Simulation summary

Task: estimate the HSE06 result for O added to a Si dangling bond backed by two C and one N, near the interface between nitrided SiO2 and the (11-20) face of 4H-SiC (0.7 Å from interface 2, 4H-SiC side) (remark: one site in one model; a lower structure may be missing; this method missed its lab check).
Answer: transition level above valence band of 4H-SiC (0/-1) 0.75 eV